First-principles data

CdMnZnTe3 (space group Imm2), (010) surface, 8.8 Å film | PW91+U | magnetic moment per atom: 0.8 Bohr magnetons per atom
Fe2Co, (010) film, about 8 Å thick ({110} on the underlying cubic axes) | DFT (r2SCAN) | magnetic moment per atom: 2.4 Bohr magnetons per atom
1T-VTe2, nanosheet, 2 layers | r²SCAN+D3(BJ) | magnetic moment per atom: 0.5 Bohr magnetons per atom
triclinic TaNbTiVSe8 (space group P-1) | DFT (PBE) | magnetic moment per atom: 0.2 Bohr magnetons per atom